| Compound | Symmetry | Method | Remark | Result |
|---|---|---|---|---|
| Pd13S3 | Fd-3m | r2SCAN meta-GGA | - | CIELAB lightness L* 77; colour parameter a* 3; yellowness (b*) 2; C* value in CIELAB color space 4 |
| NbCrGe | P-62m, no. 189 | r2SCAN meta-GGA | - | Ge 4p PDOS per atom integrated over occupied states 3.0; mean energy of the filled germanium 4p states measured from the Fermi level -3.73 eV |
| C32H28CaO14PbS4 | C2/m, no. 12 | r2SCAN+rVV10 | - | hole mass mh at 7 degrees from [10−1] 9.2 m₀; hole mass mh at 14 degrees from [101] 38 m₀ |
| Ra2UO2(PO4)2 | C2/m | r2SCAN shifted to the HSE06 gap | - | zero-frequency electronic refractive index 1.71; high-frequency dielectric constant 2.94; real refractive index (589 nm) 1.74; long-wavelength birefringence 0.072; birefringence at a wavelength of 589 nm 0.067; νd 45 |
| Ag3FeF8 | P1, no. 1 | r2SCAN+U | - | Weiss constant θ -19 K |
| BaCu2Sb2 | P4/nmm, no. 129 | r2SCAN meta-GGA | - | bare Drude plasma energy 4.53 eV; smallest eigenvalue of the unscreened plasma frequency tensor 2.37 eV; lowest-energy plasmon 12.37 eV; solar absorptance of an opaque sample 50 %; visible light transmittance of a 10 nm film 34 %; bandwidth of hyperbolic dispersion 0.24 eV |
| Mg2InBi | P21/m | r2SCAN+rVV10 | - | nearest-neighbour Mg–Bi distance 3.08 Å; nearest-neighbour Mg–In distance 3.10 Å |
| Sr3CaMn3TiO12 | Pma2, no. 28 | r2SCAN+U | - | unsigned quadrupole coupling constant (QCC) of Ti 20.8 MHz; highest Ti NQR frequency 4.46 MHz |
| Ca4Pd2Ag | Cm, no. 8 | r2SCAN meta-GGA | - | worst-axis ρ0λ 36.4 ×10⁻¹⁶ Ω m² |
| K2Y2TeS6 | C2/m, no. 12 | r2SCAN + spin-orbit coupling | - | bandgap (r2SCAN, SOC included) 2.45 eV |
| TlBa2NpF8 | I-4m2, no. 119 | r2SCAN shifted to the HSE06 gap | - | zero-frequency electronic refractive index 1.61; high-frequency dielectric constant 2.59; real refractive index (589 nm) 1.63; long-wavelength birefringence 0.010; birefringence at a wavelength of 589 nm 0.013; νd 46 |
| La2FePtSi4 | Amm2, no. 38 | r2SCAN meta-GGA | - | La 5d PDOS per atom integrated over occupied states 2.3; mean energy of the filled lanthanum 5d states measured from the Fermi level -2.64 eV; La 4f PDOS per atom integrated over occupied states 0.2; mean energy of the filled lanthanum 4f states measured from the Fermi level -1.98 eV; Fe 3d PDOS per atom integrated over occupied states 6.8; mean energy of the filled iron 3d states measured from the Fermi level -2.12 eV |
| TlAgF2 | Amm2, no. 38 | r2SCAN meta-GGA | - | effective mass of electrons 0.45 m₀ |
| Sc2PtGa | P21/m, no. 11 | r2SCAN meta-GGA | - | DOS(EF) 0.42 per eV per atom |
| YSnTe | P4/nmm, no. 129 | r2SCAN+rVV10 | metallic, and in good metals electrons carry most of the heat | ratio of bulk modulus to shear modulus 1.69; speed of sound (longitudinal) 4.07 km s⁻¹; transverse speed of sound 2.34 km s⁻¹; Debye sound velocity vD 2.60 km s⁻¹; θD 255 K; minimum lattice contribution to the thermal conductivity 0.53 W/(m K) |
| LaRu2P | Cmcm, no. 63 | r2SCAN meta-GGA | - | avg. Bader charge (La) 1.49 e; avg. Bader charge (Ru) -0.48 e; avg. Bader charge (P) -0.53 e |